DFT results

* S5SbSe (space group P1): r2SCAN+rVV10 modulus of elasticity in shear 4.7 GPa, E 12.0 GPa, Poisson ratio (ν) 0.28, crystallographic density D_x 3.03 g/cm³, bulk modulus 8.9 GPa, universal elastic anisotropy (A_U) 3.9
* Ca4IrGe (space group C2/c): r2SCAN net spin moment 0.06 Bohr magnetons per atom
* Cu3La2Sn6 (space group I4mm): r2SCAN crystallographic density D_x 7.43 g/cm³
* Rh4CuGa5 (space group P4/mmm): r2SCAN DOS(E_F) 0.26 per eV per atom
* Fe4InRh5 (space group P4/mmm): r2SCAN Fe 3d projected DOS at the Fermi level (states/eV per Fe atom) 0.85, Rh 4d projected DOS at the Fermi level (states/eV per Rh atom) 0.24, In 5s projected DOS at the Fermi level (states/eV per In atom) 0.014, In 5p projected DOS at the Fermi level (states/eV per In atom) 0.18
* Ga6Hf3Mn2 (space group Pmmn): r2SCAN avg. Bader charge (Hf) 1.35 e, avg. Bader charge (Mn) 0.14 e, avg. Bader charge (Ga) -0.72 e
* GeRuY (space group Pnma): r2SCAN avg. Bader charge (Y) 1.63 e, avg. Bader charge (Ru) -1.05 e, avg. Bader charge (Ge) -0.58 e
* Cu2GdGe2Lu (space group P3m1): r2SCAN number of 5d electrons per gadolinium atom in filled states 2.2, occupied Gd 5d band center relative to the Fermi level -2.87 eV, number of 4f electrons per gadolinium atom in filled states 7.1, occupied Gd 4f band center relative to the Fermi level -5.56 eV, number of 5d electrons per lutetium atom in filled states 2.2, occupied Lu 5d band center relative to the Fermi level -3.34 eV
* Ge4InNi2Y4 (space group C2/m): r2SCAN single-crystal elastic constant C44 71.7 GPa, single-crystal elastic constant C55 50.7 GPa, single-crystal elastic constant C66 70.8 GPa, single-crystal elastic constant C15 -13.4 GPa, single-crystal elastic constant C25 7.4 GPa, single-crystal elastic constant C35 2.7 GPa
* AsCuPdSe2 (space group Cmc21): r2SCAN volume per atom 19.6 Å³/atom
* Ce6P17Pd6 (space group I-43m): r2SCAN unscreened free-carrier plasma energy ħω_p 1.44 eV, lowest bulk plasmon energy 16.38 eV, solar-weighted absorptance of an optically thick sample 56 %, visible light transmittance of a 10 nm film 24 %, average interband ε₂ between 800 and 2500 nm 10
* Al9Nb2Y3 (space group Immm): r2SCAN L* 77, a* -1, yellowness (b*) 1, chroma in the CIE L*a*b* colour space 1